Simulation summary

4H-silicon carbide, Ir interstitial, 4H polytype, charge 0, spin 1/2, about C1 symmetry, nucleus: Ir with 3 C at 1.93 to 2.15 Å and 5 Si at 2.14 to 2.60 Å, part of the defect, 1.93 Å from the atom with the most spin | HSE06 (remark: transition-metal guests' couplings missed their lab check; much of the isotropic part may be the PAW potential's error; the PAW potential made test molecules' isotropic parts too large; the orbital term is left out, and may be large; the isotropic part lacks core polarization; in a test radical the isotropic part was over 25% off the all-electron value) | principal ¹⁹³Ir hyperfine value (smallest in size): -21.6 MHz | principal ¹⁹³Ir hyperfine value (middle in size): -39.8 MHz | principal ¹⁹³Ir hyperfine value (largest in size): -63.0 MHz